1. LiTaO3 [P4/mbm]: DFT (r2SCAN) energy relative to the R3c structure 103.8 meV/atom
2. tetragonal NaNbO$_{3}$ [P4/mbm, #127]: DFT (PBE) energy relative to the R3c structure 14.33 meV/atom
3. LiNbO3 [Pnma]: DFT (PBEsol) (remark: doubtful: it includes the strain energy of another functional's geometry) energy relative to the R3c structure 83.90 meV/atom